Simulation summary

According to HSE06, yttrium substituting for zinc (YZn) (site 2 of 2) in monoclinic ZnCdO2 in P2 (1 in 6) has a theoretical widest gap near the Fermi level of 1.360 eV and a theoretical gap between filled and empty levels of 0.000 eV.
At the HSE06 level, phosphorus substituting for sulfur (PS) (site 2 of 4) in trigonal Bi4SnS7 in P-3m1 (1 in 21) (remark: doubtful) shows a theoretical widest gap near the Fermi level of 0.361 eV.
According to HSE06, Ga3PAs2 in P3m1 has a theoretical widest gap near the Fermi level of 1.718 eV and a theoretical gap between filled and empty levels of 1.718 eV.
At the r2SCAN0 level, iron substituting for lead (FePb) in α-PbO2 (1 in 8) (remark: doubtful: the moment doesn't fit the electron count, so bands are partly filled on this k-mesh) shows a theoretical widest gap near the Fermi level of 0.775 eV, a theoretical gap between filled and empty levels of 0.000 eV, a net spin moment of the cell of 2.75 μB and a largest spin moment on one atom of 2.829 μB. In the lab, undoped PbO2 (β, P42/mnm) shows an optical gap of 1.7 eV.